Simulation summary

crystal & case & functional & remark & quadrupole coupling C_Q of ¹¹⁵In [MHz] & field-gradient asymmetry η \\
\hline
low-density a-InGaZnO$_4$ (ρ = 5.53 g/cm³) & In atom (bonded to 5 O; 3.95 Å from the defect) at interstitial H (charge +1; as a hydroxyl; nearest metals Ga at 2.3 Å, Ga at 2.3 Å, Zn at 2.5 Å, In at 2.9 Å and In at 3.0 Å) & DFT (r2SCAN) & such values missed their lab check, which had only other elements; a learned potential made the glass; includes a lasting rearrangement of the glass & 137 & 0.68 \\